Calculated properties

| crystal | space group | method | result |
|---|---|---|---|
| HfLu2CaO6 | R3, No. 146 | HSE06 hybrid DFT | calculated band-gap energy 6.11 eV |
| ordered Na0.5Li1.5SO4 | P2, No. 3 | HSE06 hybrid DFT | V/N 12.0 A^3/atom |
| BOF | Amm2 | r2SCAN+D4 | V/N 10.6 A^3/atom |
| Sn2RuZr6 | P-62m, No. 189 | r2SCAN meta-GGA | V/N 21.9 A^3/atom |
| Cr2LiSbO6 | Pmn21, No. 31 | r2SCAN meta-GGA | magnetic moment per atom 0.00 μ_B/atom |
| LiRhF6 | R-3 | r2SCAN meta-GGA | incompressibility 22 GPa |
| Nb2LiO4 | Pnnm, No. 58 | r2SCAN meta-GGA | magnetic moment per atom 0.00 μ_B/atom |
| TaAuS3 | Cmcm, No. 63 | r2SCAN meta-GGA | incompressibility 103 GPa |
| Li2MgSiO4 | Pc | r2SCAN meta-GGA | incompressibility 91 GPa |
| BiMgNa | P4/nmm, No. 129 | r2SCAN+rVV10 | magnetic moment per atom 0.00 μ_B/atom |
| B5PSe2S2 | P3m1, No. 156 | r2SCAN meta-GGA | magnetic moment per atom 0.00 μ_B/atom |
| BiAg2K | Cmmm, No. 65 | r2SCAN meta-GGA | formation enthalpy -0.07 eV/atom |
| Mn2CuS3 | Cc, No. 9 | r2SCAN meta-GGA | V/N 19.6 A^3/atom |
| rhombohedral CoZrF6 | R-3 | r2SCAN meta-GGA | magnetic moment per atom 0.38 μ_B/atom |
| AlMgCsF6 | Imma, No. 74 | r2SCAN0 | formation enthalpy -3.86 eV/atom |
| Co3BaO6 | R-3, No. 148 | r2SCAN+U | maximum magnetic moment on an individual atom 1.05 Bohr magnetons; magnetization 0.00 T; min(E_non-FM) − EFM -3 meV per magnetic atom |